1. NbTaHf$_{2}$C$_{4}$ (No. 12), under biaxial strain of -1.5% in the (001) plane: r2SCAN calculated VBM–CBM gap 0.00 eV
2. Zn$_{2}$Ge (No. 225): r2SCAN density of states within about 0.2 eV of the Fermi energy 0.177 states/eV per atom, average v$_{F}$ 10.44 10⁵ m/s, Hill-averaged shear modulus G$_{H}$ 21.66 GPa, Hill Young's modulus E$_{H}$ 59.22 GPa, c$_{11}$ 92.72 GPa, c$_{12}$ 64.86 GPa